Computed values

B2GP-PLYP-D3(BJ)//ωB97X-D3(BJ) predicts that the gas-phase dissociative ionization e⁻ + Mg(OH)(OiPr) → Mg(OiPr)⁺ (rearranged) + OH + 2 e⁻ (remark: not checked against measurements) has a reaction threshold energy from thermochemistry at 0 K of 11.75 eV.

DFT (PBEsol) gives an ordered alloy with Zn on 1 of 8 Al sites in AlN (P63mc) (wurtzite structure, neutral Al7ZnN8 cell of symmetry P3m1, in tension along [0001], other stresses relaxed) a true tensile stress at 15% strain of 39.4 GPa, a true tensile stress at 16.2% strain of 39.6 GPa and a true tensile stress at 17.5% strain of 39.4 GPa.

r²SCAN+rVV10//rev-vdW-DF2 gives the reaction Hf(N(CH3)2)2(NH2)* → Hf(N(CH3)2)2(NH)* + H* on Hf/N-terminated HfN(100) (remark: the same calculation in rev-vdW-DF2 missed its lab check; the program warned about an electronic state; the barrier may be too low, as DFT didn't follow the whole path) an activation energy from the adsorbed reactant of 0.84 eV.

LC-ωPBE-D3(BJ)/SMD//B3LYP-D4 gives the aqueous cleavage of the Si-N bond of Si(NHSiH3)2(OH)-NHSiH3 (a cluster model of silicon nitride) by water (helped by NH4⁺) (3 further explicit waters, etchant at 1 mol/L, associative path) (remark: this method missed its lab check) a G(reactant complex) − G(separated reactants) at 25 °C of 26.3 kJ mol⁻¹, a first transition-state free energy with respect to infinitely separated reactants (silicon–oxygen bond formation and hydrogen transfer, 25 °C) of 88.7 kJ mol⁻¹, a G(first intermediate, adduct) − G(separated reactants) at 25 °C of 41.3 kJ mol⁻¹, a relative free energy at 25 °C of the adduct formed as the second intermediate, with the sum of the isolated reactants set to zero of 38.7 kJ mol⁻¹ and a Gibbs free energy of the product complex relative to the separated reactants at 25 °C of -6.2 kJ mol⁻¹.